Simulation summary

[r2SCAN] low-density a-InGaZnO4 (ρ = 5.24 g/cm³), Zn atom (bonded to 4 O; to 5 O without the defect; 3.47 Å from the defect) at an O vacancy (charge +2; the missing O was bonded to 2 Ga and 2 Zn; nearest metals Zn at 1.8 Å, Zn at 2.5 Å, Ga at 2.5 Å, Ga at 2.6 Å and Zn at 3.5 Å) (remark: not checked against measurements; a learned potential made the glass; includes a lasting rearrangement of the glass; without the cell's charged background, about 0.2 eV higher per unit of positive charge; with the core hole its sign may differ): initial-state Zn 1s core-level binding energy shift relative to the Zn average in the defect-free film = -0.59 eV, defect-induced initial-state shift in the Zn 1s binding energy of the same atom = -0.26 eV
[r2SCAN] amorphous ternary oxide containing indium and zinc in a mole ratio of 1 to 5, Zn atom (bonded to 4 O; 2.40 Å from the defect) at interstitial H (charge +1; as a hydroxyl; nearest metals Zn at 2.4 Å, Zn at 2.5 Å, Zn at 2.5 Å, Zn at 2.6 Å and Zn at 2.7 Å) (remark: not checked against measurements; a learned potential made the glass; includes a lasting rearrangement of the glass; without the cell's charged background, about 0.2 eV higher per unit of positive charge; with the core hole its sign may differ): initial-state Zn 1s core-level binding energy shift relative to the Zn average in the defect-free film = 0.40 eV, defect-induced initial-state shift in the Zn 1s binding energy of the same atom = -0.05 eV
[r2SCAN] amorphous ternary oxide containing gallium and zinc in a mole ratio of 5 to 1, Zn atom (bonded to 4 O; to 5 O without the defect; 2.74 Å from the defect) at an O vacancy holding one H (charge -1; as H on metal; the missing O was bonded to 3 Ga; nearest metals Ga at 1.3 Å, Ga at 2.0 Å, Ga at 2.4 Å, Ga at 3.0 Å and Ga at 3.5 Å) (remark: not checked against measurements; a learned potential made the glass; metals trap two of the electrons, and in HSE06 such forms are almost never as stable as charge +1; without the cell's charged background, about 0.2 eV higher per unit of positive charge; with the core hole its sign may differ): initial-state Zn 1s core-level binding energy shift relative to the Zn average in the defect-free film = -0.22 eV, defect-induced initial-state shift in the Zn 1s binding energy of the same atom = 0.23 eV
[r2SCAN] a-In–Ga–Zn–O with cation ratio In:Ga:Zn = 4:2:3, Zn atom (bonded to 3 O; to 4 O without the defect; 2.62 Å from the defect) at an O vacancy holding one H (charge +1; as H on metal; the missing O was bonded to 2 In and 2 Zn; nearest metals In at 2.0 Å, Zn at 2.2 Å, In at 2.3 Å, Zn at 2.6 Å and In at 3.4 Å) (remark: not checked against measurements; a learned potential made the glass; without the cell's charged background, about 0.2 eV higher per unit of positive charge; with the core hole its sign may differ): initial-state Zn 1s core-level binding energy shift relative to the Zn average in the defect-free film = 0.71 eV, defect-induced initial-state shift in the Zn 1s binding energy of the same atom = 0.40 eV
[r2SCAN] amorphous In-Ga-Zn oxide (In:Ga:Zn = 1:1:2), Zn atom (bonded to 4 O; 3.02 Å from the defect) at an O vacancy holding two H (charge 0; as two H on metals; the missing O was bonded to 1 In and 3 Zn; nearest metals Zn at 1.8 Å, In at 2.1 Å, Zn at 2.1 Å, Zn at 2.6 Å and Zn at 3.5 Å) (remark: not checked against measurements; a learned potential made the glass; with the core hole its sign may differ): initial-state Zn 1s core-level binding energy shift relative to the Zn average in the defect-free film = -0.24 eV, defect-induced initial-state shift in the Zn 1s binding energy of the same atom = -0.04 eV
[r2SCAN] a-In–Ga–Zn–O with cation ratio In:Ga:Zn = 1:2:1, Zn atom (bonded to 4 O; 3.98 Å from the defect) at an O vacancy (charge 0; the missing O was bonded to 3 In; nearest metals In at 1.8 Å, In at 2.0 Å, In at 2.6 Å, Ga at 3.4 Å and Ga at 4.0 Å) (remark: not checked against measurements; a learned potential made the glass; includes a lasting rearrangement of the glass; with the core hole its sign may differ): initial-state Zn 1s core-level binding energy shift relative to the Zn average in the defect-free film = -0.55 eV, defect-induced initial-state shift in the Zn 1s binding energy of the same atom = -0.13 eV
[r2SCAN] amorphous In-Zn oxide (In:Zn = 1:2), Zn atom (bonded to 4 O; 3.32 Å from the defect) at an O vacancy holding one H (charge -1; as H on metal; the missing O was bonded to 1 In and 2 Zn; nearest metals Zn at 1.8 Å, Zn at 2.0 Å, In at 2.2 Å, In at 3.2 Å and Zn at 3.3 Å) (remark: not checked against measurements; a learned potential made the glass; it may ionize in a larger cell; metals trap two of the electrons, and in HSE06 such forms are almost never as stable as charge +1; without the cell's charged background, about 0.2 eV higher per unit of positive charge; with the core hole its sign may differ): initial-state Zn 1s core-level binding energy shift relative to the Zn average in the defect-free film = 0.64 eV, defect-induced initial-state shift in the Zn 1s binding energy of the same atom = 0.21 eV
[r2SCAN] a-In–Ga–Zn–O with cation ratio In:Ga:Zn = 10:1:1, Zn atom (bonded to 4 O and 1 H; to 5 O without the defect; 1.87 Å from the defect) at an O vacancy holding one H (charge -1; as H on metal; the missing O was bonded to 3 In and 1 Zn; nearest metals In at 1.7 Å, In at 2.0 Å, In at 2.3 Å, In at 3.5 Å and In at 3.9 Å) (remark: not checked against measurements; a learned potential made the glass; it may ionize in a larger cell; metals trap two of the electrons, and in HSE06 such forms are almost never as stable as charge +1; without the cell's charged background, about 0.2 eV higher per unit of positive charge; with the core hole its sign may differ): initial-state Zn 1s core-level binding energy shift relative to the Zn average in the defect-free film = 0.48 eV, defect-induced initial-state shift in the Zn 1s binding energy of the same atom = 0.51 eV